Task: estimate the r2SCAN result for Ti$_4$MnRh in P4/mmm, tetragonal.
Answer: mass density 6.44 g cm⁻³

Q: What does r2SCAN give for BiAsO$_4$ in Pmn2$_1$, orthorhombic?
A: The mass density is 6.60 g cm⁻³.
As measured, BiAsO4 (phase not stated) has a density of 7.14 g/cm³.

Task: estimate the r2SCAN result for Ba$_2$NdRuO$_6$ in C2/m, monoclinic.
Answer: mass density 6.65 g cm⁻³

Q: What does r2SCAN give for Sr$_2$Pd$_4$Sb$_3$As in P$\bar{4}$m2, tetragonal?
A: The mass density is 7.63 g cm⁻³.

Q: What does r²SCAN+U give for Rb$_2$Co$_2$O$_3$ in Pnma, orthorhombic?
A: The mass density is 3.92 g cm⁻³.

Task: estimate the r²SCAN+rVV10 result for Ag2SnSiTe4 in Fmm2.
Answer: mass density 5.82 g cm⁻³

Task: estimate the r2SCAN result for HfTi2AuN in P4/mmm.
Answer: mass density 10.8 g cm⁻³

Q: What does r2SCAN give for TiCo$_2$Al$_5$ in I4/mmm, tetragonal?
A: The mass density is 4.62 g cm⁻³.